Computed values

Formula; Space group; Method; Remark; Result
SrCaC₂O₆; R3̄; PBEsol; -; "hole effective mass (harmonic mean over directions) 2.511 m_0; G_Hill 26.77 GPa; Hill Young's modulus E_H 71.70 GPa; maximum zone-centre phonon frequency ω_max of the modelled cell 1431 cm^-1; ν_VRH 0.339; longitudinal sound velocity v_l (polycrystalline) 5.934 km s⁻¹"
thallium hexafluoroantimonate; R3̄; r²SCAN+SOC; -; hole effective mass (harmonic mean over directions) 3.594 m_0
AsPS₃; Pc; r²SCAN+D3(BJ)-ATM; -; "hole effective mass (harmonic mean over directions) 1.717 m_0; formation energy referenced to the P21/c phases of As₂S₃ and P₂S₃ -2.698 meV/atom"
Ga₇NAs₆; R3; AK13; -; hole effective mass (harmonic mean over directions) 0.187 m_0
Cd₂Mg₂SeTe₃; R3m; PBEsol; -; "hole effective mass (harmonic mean over directions) 0.268 m_0; G_Hill 13.34 GPa; Hill Young's modulus E_H 36.06 GPa; elastic tensor component C11 62.61 GPa; elastic tensor component C12 31.62 GPa"
InAl₃P₂Sb₂; P3m1; WC; doubtful: the gap is so narrow that the bands may be inverted; hole effective mass (harmonic mean over directions) 0.223 m_0
Ag₃Au₃TaNbS₈; C222; r²SCAN+D3(BJ); -; "hole effective mass (harmonic mean over directions) 0.606 m_0; maximum zone-centre phonon frequency ω_max of the modelled cell 386.1 cm^-1; formation energy referenced to the P4̄m2 phases of Ag₆TaNbS₈ and Au₆TaNbS₈ 1.88 meV/atom"
Sc₂InAlN₄; R3̄m; rMS-RPBEl; -; hole effective mass (harmonic mean over directions) 0.627 m_0
Cs3TlF4; R3m; TM; -; hole effective mass (harmonic mean over directions) 1.256 m_0
PNSe; I212121; PBEsol; -; "hole effective mass (harmonic mean over directions) 0.861 m_0; G_Hill 26.01 GPa; Hill Young's modulus E_H 60.17 GPa; ν_VRH 0.157; longitudinal sound velocity v_l (polycrystalline) 4.238 km s⁻¹"
BaMg₃S₄; P6₃/mmc; BEEF-vdW; -; hole effective mass (harmonic mean over directions) 0.502 m_0
Ca₂AgAlTe₄; I4̄2m; MVS; -; hole effective mass (harmonic mean over directions) 2.282 m_0
Ba₃SrAg₄P₂As₂; Cm; r2SCAN; -; "hole effective mass (harmonic mean over directions) 0.092 m_0; maximum zone-centre phonon frequency ω_max of the modelled cell 257.8 cm^-1; formation energy referenced to the P6̄m2 phases of Sr₂Ag₂PAs and Ba₂Ag₂PAs 4.936 meV/atom"
Be₄SO₇; F4̄3m; PBEsol; doubtful; hole effective mass (harmonic mean over directions) 1.395 m_0
BaIn₂Te₂Se₂; C2; BEEF-vdW; doubtful; hole effective mass (harmonic mean over directions) 0.919 m_0
PbLa₂SnO₆; R3; PBEsol; -; "hole effective mass (harmonic mean over directions) 2.110 m_0; G_Hill 34.48 GPa; Hill Young's modulus E_H 92.44 GPa; elastic tensor component C11 197.8 GPa; elastic tensor component C12 120.6 GPa"